Computed values

PBEsol on HSE06 geometries gives an O–Ge defect pair (O_i–Ge_La) in hexagonal La2O3 (charge 0, spin 1/2, about C1 symmetry, nucleus: Ge with 4 O at 1.76 to 1.78 Å, part of the defect, 3.1 Å from the atom with the most spin) (remark: this charge is never the stable one; the isotropic part lacks core polarization) a ⁷³Ge Fermi contact hyperfine interaction of 8.45 MHz and an anisotropic ⁷³Ge hyperfine coupling constant b (A∥ = a + 2b) of 0.16 MHz.